DFT results

BaZn2InSn, (100) film, about 9 Å thick (on the ordered crystal's own axes), with Ag for the outermost In | GGA-PBEsol | electron work function: 3.33 eV
Rh3V2 (Immm), (001) surface plane, 13.7 Å film | r²SCAN | electron work function: 4.20 eV
Ni5ZrB2 (Immm), (100) surface plane, 8.4 Å film | HSE06 | electron work function: 4.36 eV
FeTaGe (P-62m), (10-10) surface plane, 10.7 Å film | r²SCAN (remark: doubtful) | electron work function: 4.20 eV
TaRu3Ge2, (101) film, about 11 Å thick (on the ordered crystal's own axes) | r²SCAN | electron work function: 4.60 eV
NbPd8, (100) film, about 8 Å thick ({110} on the underlying cubic axes), with Ni for the outermost Pd | r²SCAN (remark: doubtful) | electron work function: 4.43 eV
Bi2AuF12 (P-1), 2D form, 2 layers | rVV10 (remark: doubtful: the cells may differ in a second way, such as a distortion that only some of them made, so their differences needn't come from the stated change) | electron work function: 9.54 eV
VNiGe (P21/m), (010) surface, 12.1 Å film | LDA | electron work function: 4.85 eV
Pt3Co (I4/mmm), (100) surface plane, 7.6 Å film | r²SCAN | electron work function: 5.25 eV
Zn4Cu5Ag (P4/mmm), (110) surface plane, 6.2 Å film | r²SCAN (remark: doubtful: the cells may differ in a second way, such as a distortion that only some of them made, so their differences needn't come from the stated change) | electron work function: 4.66 eV
PtAu3, (110) film, about 8 Å thick ({100} on the underlying cubic axes), with Fe for the outermost Au | r²SCAN | electron work function: 4.53 eV
MoZrTe4 (Cm), 2D form, 1 layer | r²SCAN | electron work function: 5.35 eV
NiSbAs (Pmn21), (010) surface plane, 9.8 Å film | WC | electron work function: 4.53 eV
CoGe2 (I4/mcm), (101) surface plane, 3.8 Å film | LDA | electron work function: 4.97 eV
Ni3Ir8 (C2/m), (100) surface plane, 8.1 Å film | optB88-vdW | electron work function: 5.15 eV
Ga2Co2Sr (I4/mmm), (100) surface plane, 8.3 Å film | GGA-PBEsol | electron work function: 3.73 eV